DFT results

We ran PBE on Sc2Ru2GeSi (space group Pmn2_1, #31) (at the lattice parameters of Y2Ru2GeSi) and found that its density of states within about 0.4 eV of the Fermi energy is 0.743 states/eV per atom.
We ran PBE on InAl5N3As3 (space group P3m1, #156) (under an applied pressure of 8 GPa) and found that its density of states within about 0.4 eV of the Fermi energy is 0.259 states/eV per atom.
When NbWS4 (space group P-3m1, #164) is calculated with LDA (remark: doubtful), the density of states within about 0.4 eV of the Fermi energy is 0.351 states/eV per atom.
We ran PBE on Ta9Co2S6 (space group P-62m, #189) ((0001) biaxial strain, ε = +0.75%) and found that its density of states within about 0.4 eV of the Fermi energy is 0.505 states/eV per atom, its E(ε) − E(0) is 1.022 meV per atom and its mean biaxial stress (tension positive) is 1.428 GPa.
We ran r2SCAN on Hf2MoWFe8 (space group P3m1, #156) and found that its density of states within about 0.4 eV of the Fermi energy is 0.922 states/eV per atom, its spin polarization ratio near the Fermi energy is 25.52 % and its maximum atom-resolved spin moment is 2.466 μ_B.
We ran PBEsol on Al4HfTaC5 (space group R3m, #160) and found that its density of states within about 0.4 eV of the Fermi energy is 0.181 states/eV per atom.
We ran LDA on Sn3Si3C2Ge4 (space group Pmm2) (-2% biaxial strain in the (100) plane) and found that its density of states within about 0.4 eV of the Fermi energy is 0.118 states/eV per atom.
We ran PBE on Hf2Ti3Mo3N8 (space group Pm) (+1% uniaxial strain along [001]) and found that its density of states within about 0.4 eV of the Fermi energy is 0.366 states/eV per atom, its E(ε) − E(0) is 0.945 meV per atom and its uniaxial stress (tension positive) is 2.832 GPa.
When Ag2Li4BiSb (space group P4/nmm, #129) (+0.5% axial strain in the [100] direction) is calculated with PBEsol, the density of states within about 0.4 eV of the Fermi energy is 0.177 states/eV per atom, the E(ε) − E(0) is 0.097 meV per atom and the uniaxial stress (tension positive) is 0.360 GPa.
When NbMoCo2Si2 (space group Pmn21) is calculated with PBE, the density of states within about 0.4 eV of the Fermi energy is 0.659 states/eV per atom.
We ran PBEsol on TiMo2C3 (space group P-6m2, #187) ((0001) in-plane biaxial strain of +4.5%, no out-of-plane cell relaxation) and found that its density of states within about 0.4 eV of the Fermi energy is 0.495 states/eV per atom.
We ran LDA on PtPb2 (space group P31m, #157) and found that its density of states within about 0.4 eV of the Fermi energy is 0.525 states/eV per atom.